Computed values

r²SCAN gives TaV6Mo2 (No. 12) an elastic constant (C46) of -1.7 GPa.
r²SCAN predicts that Mg6Ni5Rh (No. 65) has an elastic constant (C66) of 29.9 GPa.
r²SCAN gives V5Co (No. 65) an elastic constant (C55) of 44.3 GPa.
r²SCAN gives FeAlB (No. 51) an elastic constant (C12) of 108 GPa and an elastic constant (C22) of 244 GPa.
r²SCAN predicts that CuP2S6 (C2/c) has an elastic constant (C15) of 1.2 GPa.
r2SCAN+rVV10 gives Y6IrTe5 (No. 12) an elastic constant (C15) of -8.0 GPa and an elastic constant (C35) of 2.3 GPa.
r²SCAN gives CoNi2Zn (P4/mmm) an elastic constant (C66) of 52.7 GPa.
r²SCAN gives Y3ZrIn4 (No. 123) (remark: elastically unstable) an elastic constant (C11) of 51.8 GPa, an elastic constant (C12) of 91.5 GPa, an elastic constant (C13) of 58.2 GPa, an elastic constant (C33) of 83.9 GPa, an elastic constant (C44) of 47.3 GPa and an elastic constant (C66) of 46.6 GPa.
r²SCAN predicts that Ti3Fe4Ga (P4/mmm) has an elastic constant (C33) of 169 GPa.
r²SCAN gives Ba2Zn3Si4 (No. 12) an elastic constant (C44) of 27.0 GPa and an elastic constant (C25) of 5.4 GPa.
r²SCAN predicts that V6WFe (No. 38) has an elastic constant (C44) of 41.9 GPa, an elastic constant (C55) of 95.0 GPa and an elastic constant (C66) of 63.7 GPa.
r²SCAN predicts that La5Ga2Te (I4/mcm) has an elastic constant (C66) of 15.5 GPa.
r²SCAN predicts that Ti2V2N3 (No. 12) has an elastic constant (C25) of 6.4 GPa and an elastic constant (C35) of 10.1 GPa.
r²SCAN predicts that Y3NiSi3 (No. 12) has an elastic constant (C15) of -6.3 GPa, an elastic constant (C25) of 3.9 GPa and an elastic constant (C35) of 0.3 GPa.
r2SCAN+rVV10 gives Ba8BiP4 (No. 12) an elastic constant (C66) of 6.4 GPa.
r²SCAN gives V2Te3 (No. 2) an elastic constant (C46) of 2.9 GPa.